Calculated properties

According to DFT (PBEsol), GaBSb2 [R3m] has a lattice constant a of 3.987 Å, a lattice constant c of 19.96 Å, a density of 5.872 g/cm³, a mean distance to the nearest neighbour of 2.370 Å and a shortest distance between two atoms of 2.268 Å.
According to rSCAN, N replacing O (site 1 of 4) in HfZrSi2O8 [P-4m2] (12.5% N-doped) has a net spin moment of the cell of 1 μB and a largest spin moment on one atom of 0.582 μB.